formula & symmetry & case & method & remark & result \\
\hline
Pd interface diffusion at the Ir(111) ∥ α-quartz SiO2(0001) CSL interface (O-terminated) & - & commensurate 13:4 interface supercell, rotated 13.9°, SiO2 strained -0.4%/-0.4% & r²SCAN & this method missed its lab check; an idealized interface & relative stability of substitutional Pd (energy above the lowest-energy Pd state there) 0.00 eV; relative energy of the substitutional Pd–vacancy pair on Ir sites, referenced to the most stable Pd state there 0.08 eV; interstitial or interstitialcy Pd defect energy, with the most stable Pd state there as zero 0.18 eV \\
4H-SiC(000-1):H (one H per top C atom) following adsorption of 2.0 O per square nanometre & - & reaction 1/2 O2(g) → O(surface), 0.98 nm² supercell & HSE06//r2SCAN+rVV10 & r2SCAN+rVV10 missed its lab check on metals; a rebuilt layer, which a real surface needn't reach; on the hexagonally stacked one of this polytype's two terraces & average reaction energy from zero to this coverage -1.97 eV; average reaction energy from 1.0 per nm² to this coverage -2.37 eV \\
reaction Ru(C6H6)(chd)* → Ru(cyclo[CCHCHCHCHCH])(chd)* + H* on Al-terminated RuAl(100) precovered with 14.9 Al per nm² & - & 1.61 nm² cell, chd: 1,3-cyclohexadiene & rev-vdW-DF2 & this method missed its lab check on clean surfaces' barriers; the layer is metastable & ETS − EIS, with the adsorbed reactant as initial state 1.05 eV; Ea,app (from the gas-phase reactant) 0.22 eV \\
TiSi2 & Cmcm & neutral Ti vacancy & optB86b-vdW on r2SCAN geometries & not checked against measurements & E_f (bulk Ti reference) 2.79 eV \\
KNbO3 (perovskite) & - & (110) epitaxial film at a biaxial misfit strain of +2%, P1 phase, pseudocubic axes chosen so that a ≤ b & PBEsol & not checked against measurements; functionals give different space groups; one mode may be slightly unstable & cell parameter a 4.013 angstrom; b lattice parameter 4.025 angstrom; cell length c 4.085 angstrom; volume per formula unit 65.94 Å3; avg. ∠M–X–M (X = anion linking MX₆ octahedra) 170.5 °; largest departure of a unit-cell angle from 90° 1.9 ° \\
an O vacancy near the interface of amorphous SiO2 on β-Ga2O3(-201) & - & 5.8 Å into the amorphous SiO2 from interface 2, at a site bonded to 2 Si & HISS & one site in one model; shallow levels aren't counted & lowest-formation-energy charge state, EF at VBM of β-Ga2O3 2 e; stable charge with the Fermi level at the CBM of β-Ga2O3 0.00 e \\
B3 AlAs & - & Ti-on-Al substitution (Ti_Al), M_tot = 1 μ_B at q = 0, M_tot = 2 μ_B at q = -1 & HISS & this method missed its lab check & (-/0) defect level above the top of the valence band 1.72 eV; (-/0) defect level below the bottom of the conduction band 0.65 eV \\
HfO2(-111) (monoclinic, fluorinated, F coverage 18.3 nm⁻²) & - & surface O atom (bonded to 3 Hf; 3.1 Å below the adsorbate-free surface's top heavy atom) beside intact adsorbed Si(OEt)4, at a coverage of 0.76/nm² & r2SCAN ΔSCF on r2SCAN+rVV10 geometries & its lab check passed, but had no case like this; the surface is metastable, as it has a lower form; a bond of the surface opens & O 1s binding energy (referenced to the vacuum level of the adsorbate-free surface, calibrated to one measured line) 537.79 eV; O 1s binding energy shift relative to the substrate peak -0.04 eV; O 1s core-level shift excluding final-state screening, relative to the same line of the substrate -0.05 eV; final-state component of the O 1s CLS (referenced to the substrate line) 0.01 eV \\
gas-phase dissociation InBr3(OMe2) → InBr3 + Me2O & - & - & CCSD(T)//ωB97X-D3(BJ) & not checked against measurements & ΔE_diss(0 K) 1.02 eV \\
clean hexagonal La2O3(0001) & - & N atom (bonded to 2 C and Si, and to La of the surface) of intact adsorbed SiMe3(NMe2), at a coverage of 0.83/nm² & PBEsol ΔSCF on r2SCAN+rVV10 geometries & not checked against measurements; a little less sure, as it converged slowly & shift in nitrogen 1s binding energy from its value for N bonded to 2 C and one Si in N,N-dimethyltrimethylsilylamine vapour -0.24 eV \\
elementary step NH3* → NH2* + H* on F-covered Ru(0001) with 11.8 preadsorbed F atoms per nm² & - & supercell area of 1.02 nm² & r2SCAN+rVV10//rev-vdW-DF2 & not checked against measurements & ΔE_rxn (species adsorbed separately) 1.66 eV \\
otherwise H-covered Si(111) & - & band of the Si-Si stretch of SiH bonded to two Cl and Si (mixed with the symmetric Si-Cl stretch of Cl bonded to Si; motion of the slab's own bonds; one mode per cell) at the reacting site after the step SiH2Cl2(g) → SiHCl2* + H* (at two neighbouring top atoms (bare Si and bare Si)), 1.2 nm² cell & rev-vdW-DF2 & the product may have lower forms & average length of the stretching bonds 2.350 angstrom \\
Zn2SnO4 (P4122) with Ga on 6.25% of the Zn sites (1.5×10²¹ cm⁻³) & - & periodic array of neutral dopants, site beside 6 O, at the undoped r2SCAN lattice, site symmetry 2 & r²SCAN & not checked against measurements; another form is close in energy, and other methods may prefer it & change in Fermi level penetration into the conduction band caused by the spin–orbit interaction (undoped host, rigid-band model, matched electron concentration) 0.000 eV \\
V_O + H near the interface of amorphous Al2O3 on beta-Ga2O3(-201) & - & 3.1 Å deep in a-Al2O3, measured from interface 1 & r²SCAN & one site in one model; a lower structure may be missing; not checked against measurements & binding energy (positive if bound) relative to a free H atom (Fermi level at the CBM of β-Ga2O3) 2.78 eV \\
Nb_Ir in IrSi(011) (Si-terminated, site depth 0.6 Å) & - & indices refer to a cell with b < a < c & r2SCAN+rVV10 on rescaled rev-vdW-DF2 geometries & the same calculation in rev-vdW-DF2 missed its lab check on pure metals & substitution energy of Nb for Ir relative to bulk Nb and bulk Ir 1.10 eV; E_segr from a like site at 3.5 Å depth to this site (negative if exothermic) 0.35 eV \\
a shorted capacitor of polar (Pca21) Hf0.5Zr0.5O2 (001) between Ta-ended TaN(111) electrodes & - & 8 cation planes thick, ordered alloy, rock-salt TaN strained to fit the film, abrupt single-domain model, polarization counted from cubic fluorite, with 1/2 H added for each outermost cation at its top interface, polarized toward the top interface, at the interface that the polarization points toward & r2SCAN+rVV10 & not checked against measurements; an electrode reconstructed & distance along the interface normal from the film's last cations to the 1st electrode layer 2.73 angstrom; buckling Δz of the first electrode plane 0.47 angstrom; area-normalized Bader charge of the adjacent half-electrode 3.05 e/nm²; average Bader charge of the film's outermost H atoms -0.64 e; average Bader charge of the film's outermost O atoms -1.31 e; maximum height of the film's H atoms above its outermost cation plane 1.02 angstrom \\
Au & No. 225 & unsupported 1.19-nm-thick nanosheet with (111) faces, made, 5-atomic-layer slab, ordered N adsorption on the top side at a coverage of 6.8 × 10¹⁴ atoms/cm² & PBEsol on rescaled r2SCAN geometries & not checked against measurements & nitrogen adsorption energy ΔE_ads per adatom (referenced to ½ N2, negative if favorable, without zero-point correction) 2.48 eV \\
bixbyite-structure In2O3(111) surface hydroxylated with 3.4 bridge-bonded OH per nm² & - & reaction O-H* + O-In(acac)2* → (O)2In(acac)* + Hacac (later ligand exchange; following O-H* + In(acac)3 → O-In(acac)2* + Hacac; the grafted In is bonded to one O and one OH of the surface), 1.78 nm² supercell & r2SCAN+rVV10 & may be largely strain & ΔE_ZPE of the reaction, with the products at infinite separation -0.01 eV \\
clean GaAs(110) slab & - & surface As atom (bonded to H and 3 Ga; 0.4 Å below the adsorbate-free surface's top heavy atom) beside the adsorbed product of the step H2O → OH* + H* (H2O dissociates at a bond to H), at a coverage of 0.74/nm² & PBEsol ΔSCF on r2SCAN+rVV10 geometries & its lab check passed, but had no case like this; the product may have lower forms & As 3d5/2 binding energy shift relative to the substrate peak 0.51 eV \\
product complex of the gas-phase abstraction SiH(N(CH3)2)3 + F → Si(N(CH3)2)3 + HF & - & spin-1/2 state & ωB97M-V//ωB97X-D3(BJ) & not checked against measurements & enthalpy at 298 K with respect to the infinitely separated reactants -200.3 kJ mol⁻¹ \\
amorphous Si2N2O surface with NH2, OH and NH densities of 1.7, 3.4 and 3.4 nm⁻², respectively & - & O atom (in CO; bonded to C; accepting an H bond from N) of reacted CO (turned into CH2NO (with NH2 from the slab, on Si)), at a coverage of 0.85/nm² & r2SCAN ΔSCF on r2SCAN+rVV10 geometries & not checked against measurements; one small patch, and a learned potential made the glass; the surface is metastable, as it has a lower form; other products may be lower & O 1s BE shift (reference: O attached to C in CO vapor) -6.45 eV; ΔBE_initial(O 1s) vs. O bonded to C in CO(g) -3.57 eV; final-state component ΔE_final of the O 1s shift from O bonded to C in CO gas -2.88 eV \\
polar o-phase (Pca21) HfO2 (100) film with 6 layers of metal ions and vacuum on both sides & - & polar c direction, nothing adsorbed, each 51 Å² 1×2 cell with 1 O vacancy and 1 Mg in place of Hf, Mg in the second cation plane from the top & PBEsol on r2SCAN+rVV10 geometries & not checked against measurements & Mg solution energy with rocksalt MgO as source and monoclinic HfO2 as sink 0.775 eV per Mg; ΔE_vac(doped) − ΔE_vac(undoped) with ΔE_vac taken as dopant-side face minus far face 0.17 eV \\
amorphous In-Ga-Zn oxide (In:Ga:Zn = 4:1:1) & - & Zn atom (bonded to 4 O; 3.85 Å from the defect) at interstitial H (charge -1; as H on metal; nearest metals In at 1.8 Å, Zn at 2.0 Å, In at 2.6 Å, Ga at 3.0 Å and Ga at 3.2 Å) & r²SCAN & such values missed their lab check; a learned potential made the glass; usually not the lowest form at this charge & ⁶⁷Zn C_Q 23.6 MHz; quadrupolar asymmetry 0.24 \\
gaseous TiCl3(acac) & - & name: (acetylacetonato)trichlorotitanium & binary-encounter-Bethe (BEB) theory on G0W0 levels//ωB97X-D3(BJ) & not checked against measurements & peak value of the total electron ionisation cross-section Q_ion 29.2 Å²; electron kinetic energy at the ionisation cross-section peak (E_peak) 75 eV \\
intermediate formed when HfI4 undergoes gas-phase ligand exchange with Al(C2H5)3 to yield Hf(C2H5)I3 and Al(C2H5)2I & - & singlet state, after bond formation but before bond cleavage & r2SCAN-D4//ωB97X-D3(BJ) & not checked against measurements & enthalpy at 298 K with respect to the infinitely separated reactants -66.5 kJ mol⁻¹ \\
amorphous In-Zn oxide (In:Zn = 1:2) & - & O atom (neighbours Zn at 2.02 Å (which has 4 O), In at 2.14 Å (6 O), In at 2.18 Å (6 O)), defect-free, quenched sample 5, 1 eV broadening, energy scale calibrated to ZnO's measured peak & LAK with a full core hole on r2SCAN geometries & not checked against measurements; a learned potential made the glass & peak absorption cross section at the oxygen K edge (1st peak out of 4) 0.97 Mb; O K-edge absorption cross section at the 2nd of 4 peaks 0.57 Mb; peak absorption cross section σ_peak at the oxygen K edge (3rd peak out of 4) 0.55 Mb; absolute height of the 4th of 4 oxygen K-edge XAS peaks 0.40 Mb \\
the reaction CH3CH2CH2CH* → CH3CH2CH2C* + H* on Co/Si-terminated CoSi2(110) & - & - & harmonic transition-state theory on r2SCAN+rVV10//rev-vdW-DF2 & the same calculation in rev-vdW-DF2 missed its lab check on barriers & log10 kf(200 °C) in s⁻¹ -0.2; log10 kf(300 °C) in s⁻¹ 2.2; log10 kf(400 °C) in s⁻¹ 3.9; common logarithm of the rate constant of the back reaction in s⁻¹ per site, at 300 °C and unit coverages 3.1 \\
the reaction Rh(acac)(CO)2* + O* → Rh(acac)(CO)* + CO2* on Rh(100) & - & acac: acetylacetonate & r2SCAN+rVV10//rev-vdW-DF2 & this method puts whole depositions too far uphill & ΔE_rxn (species adsorbed separately) 0.61 eV \\
a-InGaZnO (In:Ga:Zn = 1:4:1) & - & O atom (bonded to 4 Ga; to 3 Ga without the defect; 2.71 Å from the defect) at interstitial H (charge -1; as H on metal; nearest metals Ga at 1.5 Å, Ga at 2.6 Å, Ga at 2.6 Å, In at 2.9 Å and Zn at 3.2 Å) & HSE06 on r2SCAN geometries & such values missed their lab check; a learned potential made the glass; usually not the lowest form at this charge; includes a lasting rearrangement of the glass & ¹⁷O C_Q 2.08 MHz \\
the aqueous equilibrium [Ag(C2H8N2)(H2O)2]⁺ + C2H8N2 ⇌ [Ag(C2H8N2)2]⁺ + 2 H2O & - & ligand, in any protonation state: ethylenediamine & ωB97M-V/SMD//B3LYP-D4 with 12 explicit outer waters plus a DLPNO-CCSD(T) correction found without them & the same calculation in ωB97M-V/SMD missed its lab check; the method's mean absolute error on like measurements is 2.3 log units; a structure keeps a stray imaginary mode & log K for binding at 25 °C 6.6 \\
wurtzite AlN & P63mc & C on N's site next to Ca on Al's site, charge +4, C1 symmetry, local vibrational mode: the only one, mainly a stretch of N-C & PBEsol at r2SCAN's lattice & - & harm. freq. 2076 cm⁻¹ \\
layered hexagonal phase of ZnS with a calcium cation fraction of 33.3%, constrained to stay flat & - & no applied stress, one SQS realization with cell contents Zn32Ca16S48 & LDA & not checked against measurements & unit-cell parameter a 4.162 angstrom; c-axis length 5.505 angstrom \\